Calculated properties

* Zn2IrMg (I-4m2, #119): r2SCAN density of states within about 0.2 eV of the Fermi level 0.336 states/eV per atom, mean Fermi velocity 6.819 10⁵ m/s
* Sc8InS4 (I4/m), (101) surface, 10.3 Å film: BLYP density of states within about 0.2 eV of the Fermi level 0.922 states/eV per atom
* (1 0 0)-oriented PtIr3 surface (I4/mmm, #139), thickness t = 5.8 Å: HSE06 density of states within about 0.2 eV of the Fermi level 0.962 states/eV per atom
* TiNiGe2 (P4/nmm), (100) surface, 11.0 Å film: PBEsol density of states within about 0.2 eV of the Fermi level 0.801 states/eV per atom
* Sc4TiSb5, (001) film, about 14 Å thick ({100} on the underlying cubic axes), with Y for the outermost Sc: WC density of states within about 0.2 eV of the Fermi level 0.395 states/eV per atom
* NiTiGeSi (Pmn21, #31): r2SCAN density of states within about 0.2 eV of the Fermi level 0.280 states/eV per atom
* MgRuCoGe (F-43m), (110) surface, 18.8 Å film: optB86b-vdW density of states within about 0.2 eV of the Fermi level 0.783 states/eV per atom
* La5NS4 (I4/mmm), (110) surface, 5.7 Å film: PBEsol density of states within about 0.2 eV of the Fermi level 0.490 states/eV per atom